Calculations on Al2GaInSc8N12 (P-1) (-3% biaxial strain in the (001) plane) with PBE yield a lowest optical phonon at the zone centre (negative if imaginary) of 131.4 cm⁻¹.

Calculations on BiCoAg2 (Fm-3m) with MACE-MPA-0 (machine-learned potential) yield a lowest optical phonon at the zone centre (negative if imaginary) of 39.89 cm⁻¹.

Calculations on gray selenium (Se) (-4.5% uniaxial strain along [1-100]) with PET-OMAD-S+D3(BJ) (machine-learned potential) yield a lowest optical phonon at the zone centre (negative if imaginary) of 135.0 cm⁻¹.

With PBEsol, we obtain for orthorhombic perovskite TiBaO3 a lowest optical phonon at the zone centre (negative if imaginary) of -77.49 cm⁻¹, a mean electronic relative permittivity of 6.026 and a long-wavelength refractive index (mean over directions) of 2.455. In the lab, it shows a refractive index of 2.395 (orthorhombic, at 589 nm, least principal value). In the lab, TiBaO3 (P4mm) shows an electronic permittivity of 5.8 (square of refractive index).

Calculations on zinc-blende GaN (F-43m) (+2% biaxial strain in the (001) plane) with r2SCAN yield a lowest optical phonon at the zone centre (negative if imaginary) of 523.3 cm⁻¹ and a mean electronic relative permittivity of 5.609. Experiment gives unstrained GaN (zinc blende, F-43m) an electronic permittivity of 5.35 (single crystal, 300 K).

With r2SCAN, we obtain for RuNiSi4 (P4/mmm) a lowest optical phonon at the zone centre (negative if imaginary) of 131.7 cm⁻¹.

With PBE, we obtain for HP3-SiS2 a lowest optical phonon at the zone centre (negative if imaginary) of 114.2 cm⁻¹.

Calculations on GeSi2 (P-3m1) (+3.6% biaxial strain in the (0001) plane) with PBE yield a lowest optical phonon at the zone centre (negative if imaginary) of 72.15 cm⁻¹.

Calculations on a sheet of BP with GFN1-xTB (tight binding) yield a lowest optical phonon at the zone centre (negative if imaginary) of -232.4 cm⁻¹.

Calculations on InGaNSb (P3m1) with PET-OMAD-S (machine-learned potential) yield a lowest optical phonon at the zone centre (negative if imaginary) of 52.22 cm⁻¹.

With SevenNet-0 (machine-learned potential), we obtain for TiHf2O6 (Immm) (on the lattice of Hf2ZrO6) a lowest optical phonon at the zone centre (negative if imaginary) of -148.1 cm⁻¹.

With PBE, we obtain for Cd4S2SeTe (P3m1) a lowest optical phonon at the zone centre (negative if imaginary) of 23.65 cm⁻¹.

Calculations on GaB3N2As2 (P3m1) with GFN1-xTB (tight binding) yield a lowest optical phonon at the zone centre (negative if imaginary) of -99.60 cm⁻¹.

With PBE, we obtain for CaMgFeH6 (F-43m) a lowest optical phonon at the zone centre (negative if imaginary) of 175.3 cm⁻¹.

Calculations on AlGaP2 (P3m1) (at 2 GPa) with GFN1-xTB (tight binding) yield a lowest optical phonon at the zone centre (negative if imaginary) of 80.03 cm⁻¹.

Calculations on Al4AsSb3 (R3m) with PBE yield a lowest optical phonon at the zone centre (negative if imaginary) of 44.35 cm⁻¹.